Within PBE, trigonal Nb₂TaP₃ [P3̄m1] is found to have a D(E) averaged from about 0.2 eV below to about 0.2 eV above E_F of 0.727 states/eV per atom.
Within EAM (force field), TiTaMo2 [Imm2] is found to have a mean atomic volume of 17 Å³ per atom.